First-principles data

When SrV13O18 (P1) is calculated with r2SCAN+U, the atomic volume is 11 Å³/atom.
When CaBi2O4 (C2/m) is calculated with r2SCAN+rVV10, the atomic volume is 17 Å³/atom.